First-principles data

| formula | space group | functional | result |
|---|---|---|---|
| Sr2Zn3In6 intermetallic | P-62m | r²SCAN | bulk modulus B_0 48 GPa |
| WRh4Zn3 intermetallic | P4/mmm | r²SCAN | average QTAIM charge of W 1.09 e; average QTAIM charge of Rh -0.60 e; average QTAIM charge of Zn 0.43 e |
| MgCo2Cl6 | C2/m | r²SCAN+U+rVV10 | volume per atom 23.7 Å3/atom |
| ScRh2B3 (scandium rhodium boride) | Cmcm | r²SCAN | ΔE_f -0.70 eV atom⁻¹ |
| LiVTeO6 | P-31c | r²SCAN shifted to the HSE06 gap | long-wavelength refractive index 2.23; high-frequency dielectric constant 4.98; refractive index at 589 nm 2.38; long-wavelength refractive-index anisotropy 0.232; birefringence value (Δn) at λ = 589 nm 0.265; constringence 9.9 |
| Pu2Zr2O7 (plutonium zirconium oxide) | Fd-3m | r²SCAN | effective mass of electrons 9.50 m_e |
| K3PdIn3O8 (potassium palladium indium oxide) | R-3m | r²SCAN | K 3p PDOS per atom integrated over occupied states 5.9; mean energy of the filled potassium 3p states measured from the valence band edge -12.33 eV; Pd 4d PDOS per atom integrated over occupied states 7.9; mean energy of the filled palladium 4d states measured from the valence band edge -3.24 eV; In 5s PDOS per atom integrated over occupied states 0.6; mean energy of the filled indium 5s states measured from the valence band edge -4.45 eV |
| ScZr2Ag6 intermetallic | R-3m | r²SCAN | g(E_F) 0.79 per eV per atom |